Q: What does DFT (LDA) give for the (100) facet of beta-InGaO3 (19.0 Å thick film) (remark: doubtful: it includes the strain energy of another functional's geometry)?
A: The specific surface energy is 0.73 J/m².

Task: estimate the MACE-MPA-0 (machine-learned potential) result for a neutral Si vacancy in tetragonal WSi2 in I4/mmm (27-atom cell, W-rich).
Answer: ΔEf 1.38 eV

Task: estimate the MACE-MPA-0 (machine-learned potential) result for a neutral Mg vacancy in LiMg in Amm2 (under -1.5% of biaxial strain in the (10-10) plane, 32-atom cell, Li-rich).
Answer: ΔEf 0.77 eV

Task: estimate the DFT-PBE result for HfIr3Rh3As4 in Amm2.
Answer: length of lattice vector a 3.733 angstrom, b 7.310 angstrom, c-axis lattice parameter 12.78 angstrom, density ρ 12.99 g cm⁻³, average nearest-neighbor distance 2.475 angstrom and avg. distance from Rh to its 2 NNs 2.470 angstrom